Calculated properties

With r2SCAN ΔSCF on r2SCAN+rVV10 geometries, we obtain for a surface Ta atom (bonded to 5 N, and to S of the adsorbate; 0.5 Å below the adsorbate-free surface's top heavy atom) beside reacted SOCl2 (split into OS (on Ta) and 2 × Cl (on Ta)) on distorted, bare (100) slab of cubic TaN (coverage 0.65 per nm²) (remark: its lab check passed, but had no case like this; the thin slab distorts; the surface is metastable, as it has a lower form; the slab is probably too thin, so it may be 0.4 eV off; its calibration, in a metal, may not carry over; other products may be lower) an EB(Ta 4f7/2) (EF = 0, calibrated to one experimental line) of 23.71 eV.

Calculations on a Ta atom (bonded to 5 N) of intact adsorbed Ta(NMe2)5 on F-terminated m-HfO2(-111) (18.3 F nm⁻²) (coverage 0.76 per nm²) with PBEsol ΔSCF on r2SCAN+rVV10 geometries (remark: its lab check passed, but had no case like this; the surface is metastable, as it has a lower form; its calibration, in a metal, may not carry over; a bond of the surface opens; less sure for a transition metal in a compound) yield a Ta 4f7/2 binding energy (referenced to the vacuum level of the adsorbate-free surface, calibrated to one measured line) of 32.31 eV.

With r2SCAN ΔSCF on r2SCAN+rVV10 geometries, we obtain for a surface Ta atom (bonded to 10 Ta, and to C and O of the adsorbate; 0.1 Å above the adsorbate-free surface's top heavy atom; one of 3 alike) beside reacted CO2 (split into CO (on Ta) and O (on Ta)) on pristine tantalum (110) substrate (coverage 0.81 per nm²) (remark: other products may be lower) an EB(Ta 4f7/2) (EF = 0, calibrated to one experimental line) of 22.25 eV, a ΔEB(Ta 4f7/2) relative to the substrate line of 0.69 eV, an initial-state contribution to the Ta 4f7/2 core-level shift relative to the substrate peak of 0.74 eV and a ΔBE_final(Ta 4f7/2) vs. substrate peak of -0.05 eV.

Calculations on a Ta atom (in Cl4Ta; bonded to 4 Cl, and to N of the surface) of the adsorbed product of the step N-H* + TaCl5 → N-TaCl4* + HCl on NH2- and NH-covered beta-phase Si3N4(0001) (6.0 and 6.0 per nm², respectively) (coverage 0.67 per nm²) with r2SCAN ΔSCF on r2SCAN+rVV10 geometries (remark: its lab check passed, but had no case like this; its calibration, in a metal, may not carry over; the product may have lower forms; less sure for a transition metal in a compound) yield a Ta 4f7/2 binding energy (referenced to the vacuum level of the adsorbate-free surface, calibrated to one measured line) of 29.37 eV.

With r2SCAN ΔSCF on r2SCAN+rVV10 geometries, we obtain for a Ta atom (bonded to 5 N, and to O of the surface) of intact adsorbed Ta(NMe2)5 on dehydrated a-SiO2 surface carrying free OH groups (1.4 per nm²) alongside strained, exposed Si atoms (coverage 0.69 per nm²) (remark: its lab check passed, but had no case like this; one small patch, and a learned potential made the glass; the surface is metastable, as it has a lower form; its calibration, in a metal, may not carry over; at best metastable, as a reacted form is lower; less sure for a transition metal in a compound) a Ta 4f7/2 binding energy (referenced to the vacuum level of the adsorbate-free surface, calibrated to one measured line) of 31.36 eV.

With PBEsol ΔSCF on r2SCAN+rVV10 geometries, we obtain for a Ta atom (bonded to 5 N, and to F of the surface) of intact adsorbed Ta(NMe2)5 on Si(100)-(2×1):F with F–Si–Si–F dimers (coverage 0.85 per nm²) (remark: its lab check passed, but had no case like this; its calibration, in a metal, may not carry over; at best metastable, as a reacted form is lower; less sure for a transition metal in a compound) a Ta 4f7/2 binding energy (referenced to the vacuum level of the adsorbate-free surface, calibrated to one measured line) of 30.28 eV.